{"formula": "LaSO (110)", "sg": "Cmce, no. 64", "case": "thickness t = 8.0 Å", "xc": "HSE06@PBE", "valence band maximum below the vacuum level [eV]": 4.18}
{"formula": "HfPtSSe3", "sg": "Cm", "case": "sheet, 1 layer", "xc": "PBE+D3(BJ)", "remark": "doubtful", "valence band maximum below the vacuum level [eV]": 5.36}
{"formula": "InAl₂N₃ (110)", "sg": "Cmc2₁, no. 36", "case": "thickness t = 14.7 Å", "xc": "PBE", "valence band maximum below the vacuum level [eV]": 5.38}
{"formula": "beta-Si₃N₄ (0001)", "case": "thickness t = 4.4 Å", "xc": "PBE+D3", "valence band maximum below the vacuum level [eV]": 5.83}
{"formula": "NaBiS₂ (11-20)", "sg": "R-3m, no. 166", "case": "thickness t = 4.0 Å", "xc": "revPBE+D3(BJ)", "valence band maximum below the vacuum level [eV]": 4.78}
{"formula": "Cu₂WP₂Cl₂", "sg": "Fmm2, no. 42", "case": "two-dimensional structure, 2-layer stack", "xc": "PBE+D3(BJ)", "remark": "doubtful", "valence band maximum below the vacuum level [eV]": 3.83}
{"formula": "LiF (001)", "case": "thickness t = 22.0 Å", "xc": "PBE+D3(BJ)", "valence band maximum below the vacuum level [eV]": 7.62, "lab value": "LiF (Fm-3m): ionisation energy 12.3 eV (approximate; called work function, vacuum level to valence band top)"}
{"formula": "ZrTiO4", "case": "(100) film, about 10 Å thick, with S for the outermost O", "xc": "PBEsol", "valence band maximum below the vacuum level [eV]": 7.18}